DFT results

r²SCAN predicts that La3Ru4Si12 in Cmce has a number of electrons in occupied 5d states per La atom of 2.3, a centre of gravity of the occupied La 5d states with respect to the Fermi energy of -3.66 eV, a number of electrons in occupied 4f states per La atom of 0.2, a centre of gravity of the occupied La 4f states with respect to the Fermi energy of -2.37 eV, a number of electrons in occupied 4d states per Ru atom of 7.5 and a centre of gravity of the occupied Ru 4d states with respect to the Fermi energy of -2.93 eV.
r2SCAN+U gives PbCu2Te2O6Cl2 in P2_1 a number of electrons in occupied 5s states per Te atom of 1.4, a DOS-weighted average of E − E_VBM over occupied Te 5s states of -8.46 eV, a number of electrons in occupied 5p states per Te atom of 1.9, a DOS-weighted average of E − E_VBM over occupied Te 5p states of -4.32 eV, a number of electrons in occupied 3p states per Cl atom of 5.6 and a DOS-weighted average of E − E_VBM over occupied Cl 3p states of -1.83 eV.
r²SCAN predicts that TlTaTeO6 in P312 has a number of electrons in occupied 5s states per Te atom of 0.7, a DOS-weighted average of E − E_VBM over occupied Te 5s states of -9.96 eV, a number of electrons in occupied 5p states per Te atom of 1.2, a DOS-weighted average of E − E_VBM over occupied Te 5p states of -6.09 eV, a number of electrons in occupied 2p states per O atom of 4.9 and a DOS-weighted average of E − E_VBM over occupied O 2p states of -3.12 eV.
r²SCAN gives In3NbTi6 in P2_1/m a number of electrons in occupied 5p states per In atom of 2.6 and a centre of gravity of the occupied In 5p states with respect to the Fermi energy of -2.57 eV.
r²SCAN predicts that IrRuMg4Si2 in P-6m2 has a number of electrons in occupied 4d states per Ru atom of 7.9, a centre of gravity of the occupied Ru 4d states with respect to the Fermi energy of -2.12 eV, a number of electrons in occupied 5d states per Ir atom of 8.5, a centre of gravity of the occupied Ir 5d states with respect to the Fermi energy of -3.12 eV, a number of electrons in occupied 3p states per Si atom of 3.3 and a centre of gravity of the occupied Si 3p states with respect to the Fermi energy of -3.51 eV.
r2SCAN+U predicts that NiHg2Cs3F9 in P-3m1 has a number of electrons in occupied 2p states per F atom of 5.8 and a DOS-weighted average of E − E_VBM over occupied F 2p states of -2.63 eV.
r2SCAN+rVV10 predicts that ordered Cs0.5Rb0.5CaSb in P4mm has a number of electrons in occupied 5p states per Sb atom of 4.9 and a DOS-weighted average of E − E_VBM over occupied Sb 5p states of -0.50 eV.
r2SCAN+rVV10 gives AuBi3Se2 in P-3m1 a number of electrons in occupied 6s states per Bi atom of 1.9, a centre of gravity of the occupied Bi 6s states with respect to the Fermi energy of -10.79 eV, a number of electrons in occupied 6p states per Bi atom of 2.8, a centre of gravity of the occupied Bi 6p states with respect to the Fermi energy of -3.32 eV, a number of electrons in occupied 5d states per Au atom of 9.6 and a centre of gravity of the occupied Au 5d states with respect to the Fermi energy of -5.03 eV.
r²SCAN gives GaPt4Ge in P4/mmm a number of electrons in occupied 5d states per Pt atom of 9.0, a centre of gravity of the occupied Pt 5d states with respect to the Fermi energy of -3.77 eV, a number of electrons in occupied 4s states per Ga atom of 1.2, a centre of gravity of the occupied Ga 4s states with respect to the Fermi energy of -8.04 eV, a number of electrons in occupied 4p states per Ga atom of 2.3 and a centre of gravity of the occupied Ga 4p states with respect to the Fermi energy of -4.71 eV.
r²SCAN predicts that RuFeCaSi2 in I-4m2 has a number of electrons in occupied 3d states per Fe atom of 6.8, a centre of gravity of the occupied Fe 3d states with respect to the Fermi energy of -2.79 eV, a number of electrons in occupied 4d states per Ru atom of 7.6, a centre of gravity of the occupied Ru 4d states with respect to the Fermi energy of -2.79 eV, a number of electrons in occupied 3p states per Si atom of 3.2 and a centre of gravity of the occupied Si 3p states with respect to the Fermi energy of -3.43 eV.
r²SCAN gives Ca6CuIn3 in P21/m a number of electrons in occupied 3d states per Cu atom of 9.9, a centre of gravity of the occupied Cu 3d states with respect to the Fermi energy of -2.71 eV, a number of electrons in occupied 5s states per In atom of 1.5, a centre of gravity of the occupied In 5s states with respect to the Fermi energy of -5.25 eV, a number of electrons in occupied 5p states per In atom of 3.2 and a centre of gravity of the occupied In 5p states with respect to the Fermi energy of -1.42 eV.
r²SCAN gives InAcIO6 in P312 a number of electrons in occupied 5s states per In atom of 0.5, a centre of gravity of the occupied In 5s states with respect to the Fermi energy of -6.66 eV, a number of electrons in occupied 5p states per In atom of 0.7, a centre of gravity of the occupied In 5p states with respect to the Fermi energy of -4.90 eV, a number of electrons in occupied 6d states per Ac atom of 0.9 and a centre of gravity of the occupied Ac 6d states with respect to the Fermi energy of -4.40 eV.